DFT results

Calculations on CaTh2Ni2 in P-6m2 with r²SCAN yield a density of 7.25 g/cm³, an energy above competing phases of 158 meV/atom, a cohesive energy of 4.81 eV/atom and a states at Fermi level of 1.02 per eV per atom.
Calculations on Mg2Os4Si5 in Ibam with r²SCAN yield a density of 10.08 g/cm³, an energy above competing phases of 206 meV/atom, a cohesive energy of 5.59 eV/atom and a states at Fermi level of 0.15 per eV per atom.
With r²SCAN, we obtain for Pd4SSr5 in Immm a density of 5.39 g/cm³, an energy above competing phases of 35 meV/atom, a cohesive energy of 3.78 eV/atom and a states at Fermi level of 0.12 per eV per atom.
With r²SCAN, we obtain for Rh3Y4 in I-43d a density of 7.00 g/cm³, an energy above competing phases of 51 meV/atom, a cohesive energy of 5.43 eV/atom and a states at Fermi level of 0.59 per eV per atom.